First-principles data

compound	space group	theory	calculated band gap [eV]
YScN2	P4/mmm	PBE0	1.71